DFT results

## Al2As2In3P3 in Imm2, orthorhombic, (001) plane strained biaxially by +2%, remaining dimensions unchanged
PET-MAD-S 1.6 (machine-learned potential) results
lowest optical-branch frequency at the BZ center (negative for an imaginary mode): 50.64 cm⁻¹

## KNa2As in Fm-3m
PBEsol results
lowest optical-branch frequency at the BZ center (negative for an imaginary mode): 98.08 cm⁻¹
average κL at 300 K: 0.827 W m⁻¹ K⁻¹
direction-averaged lattice contribution to the thermal conductivity at 300 K with every element isotopically pure: 0.827 W m⁻¹ K⁻¹

## Be2Se4TeZn3 in R3m, rhombohedral
SevenNet-0 (machine-learned potential) results
lowest optical-branch frequency at the BZ center (negative for an imaginary mode): 37.63 cm⁻¹

## Br6Pb2Sn in R-3m, rhombohedral
LDA results
lowest optical-branch frequency at the BZ center (negative for an imaginary mode): 18.04 cm⁻¹

## Ca2NbO6Sc in Fm-3m, cubic
MACE-MPA-0 (machine-learned potential) results
lowest optical-branch frequency at the BZ center (negative for an imaginary mode): -230.8 cm⁻¹

## Cu3Au-type Ir3Nb, +2% [110] uniaxial strain
PBEsol results
lowest optical-branch frequency at the BZ center (negative for an imaginary mode): 125.8 cm⁻¹

## AuBiCa2 in Fm-3m, cubic, (001) in-plane biaxial strain of -1.5%
PBEsol results
lowest optical-branch frequency at the BZ center (negative for an imaginary mode): 34.51 cm⁻¹

## AuCsF6Fr2 in Fm-3m, cubic
HSE06 results
remark: doubtful: the run may have ended in a false, metastable or unconverged electronic or spin state
lowest optical-branch frequency at the BZ center (negative for an imaginary mode): -2238 cm⁻¹